Calculations on AgTeO3 [P21/m] with r²SCAN+rVV10 yield an atomic volume of 14 Å^3/atom.
Calculations on vanadium-site rhodium in scheelite-type YVO4 [I41/a] with the study of a defect (r²SCAN, against HSE06's band edges) yield an E_f(defect) at EF = (EV + EC)/2 for the most favorable chemical potentials of 2.16 eV.
Calculations on AlSiTe3 [P-31m] with G0W0@r²SCAN yield a theoretical G0W0 band gap of 1.84 eV.
Calculations on AgZr15O32 [P1] with HSE06 yield a theoretical band-gap energy of 1.7 eV.
Calculations on Ag2BeSiTe4 [I-4] with HSE06 with spin-orbit coupling where it matters, at 300 K yield a HSE06 density-of-states hole mass mdh of 0.39 m₀.
Calculations on La8Ga7CrO24 [P-1] with HSE06 yield a theoretical band-gap energy of 5.0 eV.
Calculations on Zr2GeTe [P63/mmc] with r²SCAN+rVV10 yield a bulk modulus B of 89 GPa.
Calculations on TiVO3 [R-3] with r2SCAN yield a weighted surface energy of the Wulff shape of 1.47 J m-2, an area fraction of the dominant facet family in the Wulff shape of 46 %, an ECS flatness of 1.11, an elongation of the crystal's equilibrium form of 1, a sphericity Ψ of the equilibrium particle shape of 0.94 and a ΔEf (5 nm particle) of -2.868 eV/atom.
With r2SCAN, we obtain for the Nb2Mo (114) surface [I4/mmm] a vacuum work function of 3.9 eV.
With r2SCAN, we obtain for Ca2Pd3Ga [R-3m] a net magnetic moment μ of 0.0 Bohr magnetons per atom.
With r²SCAN+D4, we obtain for VSCl [Pmmn] an exfoliation energy of 12.9 meV/Å^2.
Calculations on the Sn3GeO8 (001) surface [Immm] with r2SCAN yield a valence band maximum below the vacuum level of 7.8 eV.
Calculations on SnS2 [Fd-3m] with r²SCAN+rVV10 yield an atomic volume of 23 Å^3/atom.
Calculations on BaPt3Cu2 [P6/mmm] with r2SCAN yield an elongation of the crystal's equilibrium form of 1.1, an ECS flatness of 1, an area fraction of the dominant facet family in the Wulff shape of 24 %, a weighted surface energy of the Wulff shape of 1.45 J m-2, a ΔEf (5 nm particle) of -0.364 eV/atom and a sphericity Ψ of the equilibrium particle shape of 0.98.
Calculations on CuFeO3 [R-3] with r²SCAN+U+rVV10 yield a bulk modulus B of 213 GPa.
With LDA, we obtain for Ca2Zn12Al5 [R-3m] a net magnetic moment μ of 0.0 Bohr magnetons per atom.